an O vacancy near the interface of amorphous Al2O3 on amorphous InGa3Zn2O8, 1.2 Å into the amorphous Al2O3 from interface 1; HISS (remark: one site in one model; shallow levels aren't counted; a nearby site is lower; a lower state of another sort isn't counted; includes a wider rearrangement of the stack; a lower structure may be missing); lowest-formation-energy charge state with the Fermi level at the valence band edge of amorphous InGa3Zn2O8 2 e; stable charge state at the CBM of amorphous InGa3Zn2O8 0.00 e